{"formula": "Al", "sg": "Fm-3m", "case": "cleavage through a sheet of S on Al sites in the (111) plane, 3.63 S per nm² or 1 per 4 primitive cells of the plane, neutral cell, cut between atomic planes 2.30 Å apart", "xc": "RPBE on rescaled r2SCAN geometries", "remark": "the same calculation in r2SCAN missed its lab check", "segregation energy per S atom from the bulk to the relaxed fracture surface (negative for an embrittler) [eV]": -1.43, "relative change in relaxed cleavage energy compared with the pristine crystal [%]": -52.8}
{"formula": "silicon (Si)", "sg": "Fd-3m, #227", "case": "cleavage through a sheet of S on Si sites in the (111) plane, sulfur sheet concentration 1.95/nm², equivalent to 1 in every 4 primitive planar cells, neutral supercell, split at an interlayer distance of 2.36 Å", "xc": "PBEsol on rescaled r2SCAN geometries", "remark": "not checked against measurements; may depend on the slab's thickness; less certain, as the guest may lift the face's reconstruction", "segregation energy per S atom from the bulk to the relaxed fracture surface (negative for an embrittler) [eV]": -1.89, "relative change in relaxed cleavage energy compared with the pristine crystal [%]": -20.9, "energy per unit cross-sectional area to cleave into two relaxed surfaces [J/m2]": 2.24}